Computed values

formula, case, method, remark, average length of the N–Hf bonds anchoring the molecules to the surface [Å], mean charge of a molecule's largest adsorbed fragment from Bader analysis [e], dipole moment change per cell with respect to the uninhibited surface (positive end outward = positive) [e Å]
amorphous HfO2 with 6.7 F per nm², "full inhibitor layer of (dimethylamino)trimethylsilane (bound by SiMe3(NMe2) + F* → C2H6N* + SiC3H9F), 1.19 nm² cell, 2.5 molecules per nm²", r2SCAN+rVV10, another form might fill its gaps; one patch of a glass that a learned potential made; the slab has a lower form; this layer may not form, 2.29, -0.60, 0.73